With r²SCAN + SOC, we obtain for Ag2Cr2RhS6 (space group C2/m) an orbital contribution to the Cr magnetic moment with spins oriented along [−0.23 0 1] of -0.025 Bohr magnetons and an orbital contribution to the Rh magnetic moment with spins oriented along [−0.23 0 1] of 0.009 Bohr magnetons.
Calculations on CoIr2 (space group #139) with r²SCAN + SOC yield a μ_orb of Ir (spins ∥ c) of 0.045 Bohr magnetons and an Ir orbital magnetic moment (spin quantization axis along a) of 0.042 Bohr magnetons.